Computed values

Crystal, Space group, Case, measured, Method, Remark, Result
LaZr2Ni, P4/mmm, -, -, DFT-HSE06, -, calculated band gap 0.0 eV
Cu1 Mg3 Zn2, "P4/mmm, tetragonal", -, -, DFT (LDA), doubtful: it includes the strain energy of another functional's geometry, energy of formation -0.1 eV per atom
Nb1 Ni2 Si3, "P-4m2, tetragonal", -, -, DFT-HSE06, -, calculated band gap 0.0 eV
Cd3 Se1 Sn1 Te3, "R3m, rhombohedral", constrained to the Cd3ZnSeTe3 lattice, -, DFT-PBEsol, without LO-TO splitting, top optical phonon 188 cm⁻¹
Au1 Cl1 Se1, "P-1, triclinic", -, -, DFT (LDA), -, bulk modulus 30 GPa
Au1 Cu2 Pd1 Pt1, "Cm, monoclinic", at 10 GPa, -, DFT-PBEsol, -, volume 13 Å³ per atom
Hf4 In1 Rh1, "P4/mmm, tetragonal", -2.4% (001) biaxial strain, -, TASK, -, density of states within about 0.2 eV of the Fermi level 0.510 states/eV per atom
Mo3 Si2 V3, "R32, rhombohedral", -, -, LAK, -, volume 14 Å³ per atom
Cd1 O3 Sr2, "I4/mmm, tetragonal", at 8 GPa, -, DFT-r2SCAN, without LO-TO splitting, top optical phonon 518 cm⁻¹
Cu2 Ge1 Hg1 S2 Te2, "Fmm2, orthorhombic", -, -, MACE-MPA-0 (machine-learned potential), -, lowest optical phonon at the zone centre (negative if imaginary) 26.04 cm⁻¹
ordered Mg0.6Zn0.4Se0.4Te0.6, "R3m, rhombohedral", +3% (10-10) biaxial strain, -, DFT-PBEsol, -, lattice constant a 4.243 Å; lattice constant c 54.94 Å; density 4.215 g/cm³; mean distance to the nearest neighbour 2.613 Å; shortest distance from Mg to its first shell of neighbours 2.615 Å; longest distance from Mg to its first shell of neighbours 2.848 Å
RaGa2Br6, R3, -, -, rVV10, -, lowest optical phonon at the zone centre (negative if imaginary) 26.36 cm⁻¹
Y2S3 (yttrium sulfide), "P-3m1, trigonal", -, "Y2S3 (monoclinic, P21/m): band gap 2.58 eV", DFT-HSE06, -, calculated band gap 2.7 eV
NiAs-type MgSe, P63/mmc, -, -, PBEsol on HSE06 bands + SOC, -, electron mobility at 300 K (mean over directions) 124.1 cm²/(V s); electron mobility at 300 K (in the basal plane) 113.2 cm²/(V s); electron mobility at 300 K (along c) 145.8 cm²/(V s); hole mobility at 300 K (mean over directions) 20.01 cm²/(V s); hole mobility at 300 K (in the basal plane) 24.75 cm²/(V s); hole mobility at 300 K (along c) 10.53 cm²/(V s)
Ca1 Cu2 Si1, "P63/mmc, hexagonal", -, -, DFT (LDA), -, energy of formation -0.4 eV per atom
Cs2HfBr6, R-3m, -, -, DFT-r2SCAN, without LO-TO splitting, top optical phonon 200 cm⁻¹